hydroxylated (1̄11) surface of monoclinic HfO₂, bearing 2.3 terminal and 2.3 bridging OH groups per square nanometre, reaction O-H* + AlEt3 → O-AlEt2* + C2H6 (first ligand exchange), 1.31 nm² cell / RPBE//r2SCAN+rVV10 (remark: not checked against measurements; includes a rearrangement after desorption; other bonds change too) / energy required to desorb the gaseous product: -0.62 eV